First-principles data

r²SCAN+U predicts that MnReCl6 (space group R3, rhombohedral) has a volumetric mass density of 3.65 g/cc and an E_compound − E_competing phases of -34 meV/atom. HSEsol gives Cs2GeI2Cl2 (space group Fmm2, orthorhombic) a heat of formation of -1.40 eV atom⁻¹. r²SCAN linear response gives CaMnAs2 (space group Imm2) a linear-response Curie–Weiss temperature Θ_CW of -2763 K. a test of r²SCAN+U's magnetic order (no splitting calculated) predicts that YbCrTeO6 (space group P21212) has a HSE06-calculated average altermagnetic (AM) splitting of opposite-spin bands of 0.000 eV.